DFT (r2SCAN) predicts that Pd9Pt2Bi (P4/mmm) has an average Bader volume of Pd of 15.1 Å³, an average Bader volume of Pt of 17.2 Å³ and an average Bader volume of Bi of 18.0 Å³.
DFT (r2SCAN) gives GaZn<sub>11</sub>Y (C2/m) an average Bader volume of Y of 16.3 Å³, an average Bader volume of Zn of 15.1 Å³ and an average Bader volume of Ga of 16.6 Å³.
r2SCAN+rVV10 gives C6H8B2O4 (P-1) an average Bader volume of C of 11.4 Å³, an average Bader volume of H of 3.9 Å³, an average Bader volume of B of 2.0 Å³ and an average Bader volume of O of 17.1 Å³.
DFT (r2SCAN) gives Rb3ScNb2O8 (P-3m1) an average Bader volume of Rb of 24.9 Å³, an average Bader volume of Sc of 8.6 Å³, an average Bader volume of Nb of 11.4 Å³ and an average Bader volume of O of 17.6 Å³.
DFT (r2SCAN) predicts that AgMg<sub>3</sub> (P6<sub>3</sub>/mmc) has an average Bader volume of Mg of 8.9 Å³ and an average Bader volume of Ag of 52.4 Å³.
r2SCAN+rVV10 predicts that AuCs<sub>8</sub>Cl<sub>3</sub> (C2/m) has an average Bader volume of Cs of 63.3 Å³, an average Bader volume of Au of 56.2 Å³ and an average Bader volume of Cl of 42.1 Å³.
DFT (r2SCAN) predicts that NbAg<sub>3</sub>I<sub>2</sub>F<sub>6</sub> (C2/m) has an average Bader volume of Ag of 23.5 Å³, an average Bader volume of Nb of 8.5 Å³, an average Bader volume of I of 39.8 Å³ and an average Bader volume of F of 15.7 Å³.
DFT (r2SCAN) gives Nb<sub>5</sub>Ba<sub>16</sub>N<sub>19</sub> (P-1) an average Bader volume of Ba of 26.1 Å³, an average Bader volume of Nb of 12.4 Å³ and an average Bader volume of N of 19.3 Å³.
DFT (r2SCAN) gives Cu<sub>4</sub>NaS<sub>4</sub> (P-3m1) an average Bader volume of Na of 8.8 Å³, an average Bader volume of Cu of 13.5 Å³ and an average Bader volume of S of 22.0 Å³.
DFT (r2SCAN) predicts that ordered ScMg<sub>0.25</sub>Zn<sub>0.75</sub> (R-3m) has an average Bader volume of Sc of 13.3 Å³, an average Bader volume of Mg of 10.2 Å³ and an average Bader volume of Zn of 30.8 Å³.
r2SCAN+U predicts that Fe<sub>2</sub>Ba<sub>3</sub>O<sub>7</sub> (I4/mmm) has an average Bader volume of Ba of 21.8 Å³, an average Bader volume of Fe of 7.1 Å³ and an average Bader volume of O of 12.5 Å³.
DFT (r2SCAN) gives Al<sub>6</sub>RhSr (P4/mmm) an average Bader volume of Sr of 19.2 Å³, an average Bader volume of Rh of 35.6 Å³ and an average Bader volume of Al of 17.2 Å³.
DFT (r2SCAN) gives YGe2TaO8 (I-4m2) an average Bader volume of Y of 11.2 Å³, an average Bader volume of Ge of 8.0 Å³, an average Bader volume of Ta of 8.9 Å³ and an average Bader volume of O of 13.3 Å³.
DFT (r2SCAN) predicts that NbHfN<sub>2</sub> (Pbcm) has an average Bader volume of Hf of 11.0 Å³, an average Bader volume of Nb of 12.1 Å³ and an average Bader volume of N of 10.7 Å³.
DFT (r2SCAN) predicts that Ir<sub>3</sub>SrGe<sub>7</sub> (R-3c) has an average Bader volume of Sr of 16.0 Å³, an average Bader volume of Ir of 21.1 Å³ and an average Bader volume of Ge of 15.8 Å³.
DFT (r2SCAN) gives AlGaZnAg<sub>3</sub> (P2<sub>1</sub>/m) an average Bader volume of Ag of 18.4 Å³, an average Bader volume of Zn of 14.3 Å³, an average Bader volume of Ga of 17.0 Å³ and an average Bader volume of Al of 11.6 Å³.
DFT (r2SCAN) predicts that SnTi<sub>5</sub> (Cmmm) has an average Bader volume of Ti of 15.4 Å³ and an average Bader volume of Sn of 29.4 Å³.
DFT (r2SCAN) gives κ-CoMo<sub>4</sub>Hf<sub>9</sub> an average Bader volume of Hf of 18.1 Å³, an average Bader volume of Mo of 22.1 Å³ and an average Bader volume of Co of 21.5 Å³.
DFT (r2SCAN) gives Mg<sub>5</sub>Sc<sub>6</sub>Sb (Cmmm) an average Bader volume of Sc of 17.4 Å³, an average Bader volume of Mg of 24.3 Å³ and an average Bader volume of Sb of 43.1 Å³.
DFT (r2SCAN) gives ordered CaIn<sub>4.5</sub>Ga<sub>0.5</sub> (P4/mmm) an average Bader volume of Ca of 14.7 Å³, an average Bader volume of In of 28.1 Å³ and an average Bader volume of Ga of 22.3 Å³.
DFT (r2SCAN) predicts that Ga<sub>5</sub>ScLa<sub>4</sub> (P4/mmm) has an average Bader volume of La of 24.5 Å³, an average Bader volume of Sc of 12.9 Å³ and an average Bader volume of Ga of 27.9 Å³.
DFT (r2SCAN) gives Zr2V3Fe (R-3m) an average Bader volume of Zr of 15.7 Å³, an average Bader volume of V of 15.4 Å³ and an average Bader volume of Fe of 19.2 Å³.
DFT (r2SCAN) predicts that Co<sub>4</sub>Ca<sub>3</sub>As<sub>4</sub> (I-43m) has an average Bader volume of Ca of 13.7 Å³, an average Bader volume of Co of 13.1 Å³ and an average Bader volume of As of 24.4 Å³.
r2SCAN+rVV10 predicts that SnBa<sub>2</sub>S<sub>4</sub> (P2<sub>1</sub>/m) has an average Bader volume of Ba of 27.1 Å³, an average Bader volume of Sn of 17.3 Å³ and an average Bader volume of S of 33.4 Å³.